First-principles data

With r2SCAN on r2SCAN+rVV10 geometries, we obtain for an Al atom (in CH3AlCl; bonded to C and Cl, and to N and Ti of the surface) of the adsorbed product of the step AlMe2Cl → AlMeCl* + Me* on bare TiN (100) substrate (coverage 0.86 per nm²) (remark: the program warned about the relaxation's electronic state; the product may have lower forms) a Bader effective charge of aluminum in the ground state of 1.66 e, a Bader charge of Al with the core hole (hole charge included) of 1.39 e and an increase in the adsorbate's Bader electron population with the core hole (an overestimate of the charge transfer) of 1.02.

Calculations on the reaction HBr* → Br* + H* on Si-terminated HfSi(210) (axes b < c < a) with harmonic transition-state theory on optB88-vdW//rev-vdW-DF2 (remark: the same calculation in rev-vdW-DF2 missed its lab check on barriers; the saddle is mainly another motion than the bond's breaking) yield a log10 k$_{fwd}$ (s⁻¹) at 200 °C of 12.8, a log10 k$_{fwd}$ (s⁻¹) at 300 °C of 12.9, a log10 k$_{fwd}$ (s⁻¹) at 400 °C of 12.9, a log₁₀(k_−1/s⁻¹), reverse step, per site with θ = 1 for each reacting adsorbate, T = 300 °C of 0.0 and a common logarithm of the reaction probability per molecule striking the surface from the gas at 300 °C of 0.0.

With hybrid DFT (HSE06), we obtain for a complex of gallium-site calcium and gallium-site hafnium (Ca$_{Ga}$–Hf$_{Ga}$) in beta-Ga$_{2}$O$_{3}$ (charge +1, spin 1/2, on the Ga site with 6 O at a mean 2.00 Å and the Ga site with 6 O at a mean 2.00 Å, about C1 symmetry, nucleus: O with 3 Ga at 1.84 to 1.97 Å, 2.77 Å from the atom with the most spin) an isotropic ¹⁷O hyperfine constant A$_{iso}$ of -14.4 MHz, an electron–nuclear dipolar coupling constant T for ¹⁷O (A∥ = A$_{iso}$ + 2T) of -11.8 MHz, an electric quadrupole interaction constant eQV_zz/h of O-17 of 4.17 MHz, a quadrupole asymmetry parameter of 0.49, a site spin magnetisation (Voronoi-cell integration) of 0.066 electrons and an integrated s spin density inside the atomic PAW sphere of 0.002 electrons.

Calculations on silicon-site silver (Ag$_{Si}$) in 4H-SiC (4H polytype, charge 0, spin 3/2, on the hexagonal site of Si, about C3v symmetry, nucleus: Si with 4 C at 1.85 to 1.88 Å, 3.12 Å from the atom with the most spin, mean of 3 alike) with PBEsol on HSE06 geometries yield a site spin magnetisation (Voronoi-cell integration) of 0.017 electrons.

With DFT (r2SCAN), we obtain for an O atom (bonded to 3 Ga; 3.33 Å from the defect) at an O vacancy (charge +2; the missing O was bonded to 3 Ga; nearest metals Ga at 2.0 Å, Ga at 2.1 Å, Ga at 2.7 Å, Ga at 2.9 Å and Ga at 3.3 Å) in amorphous Ga-Zn-O with Ga:Zn = 5:1 (remark: such values missed their lab check; a learned potential made the glass; includes a lasting rearrangement of the glass) a ¹⁷O quadrupolar coupling constant C_Q of 4.48 MHz and a η (EFG) of 0.17.

With DFT (r2SCAN), we obtain for an O atom (bonded to 3 In; 2.54 Å from the defect) at an O vacancy holding two H (charge +2; as one H on metal and a hydroxyl; the missing O was bonded to 3 In; nearest metals In at 1.9 Å, In at 2.2 Å, In at 2.7 Å, In at 3.1 Å and In at 3.3 Å) in amorphous In-Zn-O with In:Zn = 5:1 (remark: not checked against measurements; a learned potential made the glass; without the cell's charged background, about 0.2 eV higher per unit of positive charge; with the core hole its sign may differ) an initial-state chemical shift of the O 1s binding energy from its mean in the defect-free film of -0.46 eV and an initial-state oxygen 1s core-electron binding energy minus that of the same atom without the defect of 0.17 eV.

With RPBE on rescaled r2SCAN geometries, we obtain for the nitrogen interstitial (N$_{i}$) in Ti$_{5}$Si$_{3}$ (#193) (most stable site, N next to 6 Ti, N taken from N2 gas) (remark: not checked against measurements) an energy of solution ΔE$_{sol}$ (ZPE not included) of -3.12 eV and a ΔE$_{sol}$ (with r2SCAN ZPE correction) of -3.11 eV.

Calculations on an O atom (bonded to 1 O at 1.45 Å and 2 Al at 1.93 to 1.99 Å; 2.8 Å from the defect's centre; 2.2 Å into the amorphous Al2O3 from the interface) at interstitial O (charge 0; 1.4 Å into the amorphous Al2O3 from the interface) in a stack of amorphous Al2O3 on amorphous InGaZn4O7 with r2SCAN ΔSCF on HSE06 geometries (remark: atoms' shifts narrowly missed their lab check; one small model of the interface; includes a wider rearrangement of the stack; atoms move off their sites) yield an O 1s core-level shift relative to the same atom in the defect-free structure of 2.43 eV.

Calculations on interstitial H near the interface of amorphous ZrO2 on amorphous Al2O3 (0.3 Å into the amorphous Al2O3 from interface 2, bonded to 1 O at charge +1, bonded to 2 Zr at charge -1) with hybrid DFT (HSE06) (remark: one site in one model; a metastable level; the H stays a proton, with its electrons on the stack's own atoms; this method missed its lab check; includes rebonding) yield an unrelaxed trap level (-1 → 0, initial-state geometry) above the valence band top of amorphous ZrO$_{2}$ of 0.30 eV, a reorganization energy in the final charge state, q = -1 → 0 of 2.12 eV and a configuration coordinate displacement ΔQ for the 0/-1 transition of 4.2 amu^½ Å.

Calculations on the reaction Ti-O + H2 → Ti-H + H-O of one molecule with one Ti-O bond in amorphous SrTiO3 (at one 1.79 Å bond picked for a low transition state, with the attacked Ti bonded to 5 O, and the leaving O to 1 Ti and 3 Sr at angles of 108°, 119° and 131° to the bond, with the molecule beside it, before it reacts) with r2SCAN+rVV10 (remark: a learned potential made the glass; other bonds change too) yield a d(Ti–O) between the attacked and leaving atoms of 1.94 Å, a d(Ti–H) between the attacked atom and the attacking atom from the molecule of 2.26 Å, an interatomic distance between the reacting molecule's attacking H and the migrating H of 0.76 Å and an O···H distance (leaving atom to transferred atom) of 2.12 Å.

With DFT (r2SCAN), we obtain for an O atom (bonded to 2 In and 1 Ga; 3.51 Å from the defect) at interstitial H (charge -1; as a hydroxyl; nearest metals Ga at 2.3 Å, Ga at 2.8 Å, Ga at 2.8 Å, Ga at 2.8 Å and Ga at 3.2 Å) in amorphous In-Ga-O with In:Ga = 1:5 (remark: such values missed their lab check; a learned potential made the glass; the structure isn't a minimum in HSE06; metals trap two of the electrons, and in HSE06 such forms are almost never as stable as charge +1) a ¹⁷O quadrupolar coupling constant C_Q of 5.51 MHz and a η (EFG) of 0.24.

With DFT-LDA, we obtain for polar orthorhombic (Pca21) Hf$_{0.75}$Zr$_{0.25}$O$_{2}$ with Ti on 6.25% of the cation sites (stress-free, one quasi-random Hf23Zr7Ti2O64 cell, uniform polarization reversal through the tetragonal structure) (remark: the same calculation in r2SCAN+rVV10 missed its lab check; real films switch at far lower fields) an intrinsic coercive field from the maximum slope of the switching path, forward of 13.9 MV/cm and a homogeneous-switching coercive field from the path's steepest slope, backward of 17.9 MV/cm.

With G0W0@ωB97X-D3(BJ)//ωB97X-D3(BJ), we obtain for gaseous Ir(Me-amd)(cod) (name: (1,5-cyclooctadiene)(N,N'-dimethylacetamidinato)iridium) (remark: not checked against measurements) a binding energy of occupied level 13 counted down from the HOMO, degenerate levels counted once of 14.2 eV, a binding energy of occupied level 14 counted down from the HOMO, degenerate levels counted once of 14.2 eV, a binding energy of occupied level 15 counted down from the HOMO, degenerate levels counted once of 14.8 eV, a binding energy of occupied level 16 counted down from the HOMO, degenerate levels counted once of 15.2 eV, a binding energy of occupied level 17 counted down from the HOMO, degenerate levels counted once of 15.6 eV and a binding energy of occupied level 18 counted down from the HOMO, degenerate levels counted once of 16.2 eV.

With DFT (r2SCAN), we obtain for the chlorine interstitial (Cl$_{i}$) in Mo$_{3}$Si (#223) (most stable site, Cl next to 1 Si and 3 Mo, Cl taken from HCl with release of H2) (remark: not checked against measurements) an energy of solution ΔE$_{sol}$ (ZPE not included) of 8.61 eV and a zero-point-corrected energy of solution ΔE$_{sol}$ of 8.63 eV.

Calculations on the reaction HCOOH* → CHOH* + O* on Ru(0001) precovered with 1.3 dmbd per nm² (1.59 nm² cell, dmbd: 2,3-dimethylbutadiene) with optB88-vdW//rev-vdW-DF2 (remark: the same calculation in rev-vdW-DF2 missed its lab check on clean surfaces' barriers; the clean surface's cell may differ in width) yield a change in transition-state energy from the clean surface, with both energies relative to the gas of -0.02 eV.

Calculations on gaseous SOF3 (name: trifluorooxosulfur) with G0W0@ωB97X-D3(BJ)//ωB97X-D3(BJ) (remark: not checked against measurements) yield a binding energy of occupied level 1 counted down from the HOMO, degenerate levels counted once of 11.8 eV, a binding energy of occupied level 2 counted down from the HOMO, degenerate levels counted once of 14.0 eV, a binding energy of occupied level 3 counted down from the HOMO, degenerate levels counted once of 14.4 eV, a binding energy of occupied level 4 counted down from the HOMO, degenerate levels counted once of 14.9 eV, a binding energy of occupied level 5 counted down from the HOMO, degenerate levels counted once of 16.1 eV and a binding energy of occupied level 6 counted down from the HOMO, degenerate levels counted once of 16.5 eV.